Simulation summary

Task: estimate the PBEsol result for NbNi8 (space group I4/mmm) (+1.5% biaxial strain in the (100) plane, other dimensions held).
Answer: N(E) within ~0.2 eV of E_F 1.325 states/eV per atom, spin polarization ratio near the Fermi energy -22.47 %, maximum local spin moment 0.148 μ_B, energy difference ΔE with respect to the unstrained lattice 7.467 meV per atom and average of the two in-plane principal stresses (tension taken as positive) 7.397 GPa

Task: estimate the r2SCAN result for InAlPAs (space group P3m1).
Answer: C33 153.0 GPa, C44 30.98 GPa, Poisson's ratio (Voigt–Reuss–Hill average) 0.276, Vickers hardness H_V from an empirical formula 5.716 GPa, polycrystalline longitudinal sound velocity 5.360 km/s and polycrystalline transverse sound velocity 2.983 km/s

Q: What does r2SCAN give for Ta2Ag9Ni (space group P4/mmm) (remark: doubtful)?
A: The total magnetic moment per atom is 0.36 Bohr magnetons per atom.

Q: What does PBEsol give for Pd6MnNiS8 (space group P2/m)?
A: The average volume per atom is 16.6 Å3/atom.

Q: What does r2SCAN give for Rb3CoH6 (space group Fm-3m) (+2.4% biaxial strain in the (111) plane)?
A: The calculated E_g (direct) is 2.454 eV.

Task: estimate the HSE06 result for a two-dimensional crystal of thorium nitride iodide (ThNI).
Answer: ionization potential (IP) 6.49 eV

Task: estimate the HSE06 result for FeB-type hafnium monosilicide (space group Pnma).
Answer: formation energy from the elements -0.88 eV atom⁻¹
Experiment gives it a formation enthalpy of -142 kJ/mol (298 K).

Task: estimate the OFR2 result for Mg2Ga (space group P-62c) (at 2 GPa).
Answer: N(E) within ~0.4 eV of E_F 0.317 states/eV per atom

Q: What does PBEsol give for MgInCl5 (space group Immm)?
A: The median ħω of optical transitions is 8.021 eV.

Task: estimate the HSE06 result for RbInHf2O6 (space group P4/mmm).
Answer: calculated band gap 3.02 eV

Task: estimate the r2SCAN result for gamma-lithium orthophosphate (+1% biaxial strain in the (010) plane).
Answer: distance from O to its farthest first-shell neighbor 1.548 angstrom and out-of-plane strain ε_⊥ for the (010) orientation -0.838 %

Q: What does r2SCAN-L give for Mg2Ge2Sb3P (space group C2) (remark: doubtful: it includes the strain energy of another functional's geometry)?
A: The formation energy from the elements is -0.18 eV atom⁻¹.

Q: What does SG4 give for Rb2O8IBr (space group I-4m2) (at 7.5 GPa)?
A: The average volume per atom is 15.9 Å3/atom.

Q: What does HSE06 give for RbTaP2O8 (space group C2/m) (+1% uniaxial strain along [001])?
A: The lattice parameter a is 8.764 angstrom, the unit cell dimension b is 5.216 angstrom, the lattice parameter c is 8.677 angstrom, the volumetric mass density is 3.823 g/cc, the mean nearest-neighbour distance is 1.683 angstrom and the shortest Ta–neighbor distance in the first coordination shell is 1.935 angstrom.

Q: What does PBEsol give for AlAsS2 (space group P2/c) (at 1.5 GPa)?
A: The average volume per atom is 18.7 Å3/atom.

Task: estimate the PBEsol result for V2Ni12Si7 (space group P-3) (on the lattice of Hf2Ni12Si7).
Answer: total magnetic moment per atom 0.22 Bohr magnetons per atom